{"compound": "intermetallic DyFeNi4", "space_group": "P-6m2, No. 187", "method": "DFT-PBE", "net magnetic moment [μB/atom]": 1.45, "experiment": "DyFeNi4 (P6/mmm): saturation moment per atom = 0.773 μB"}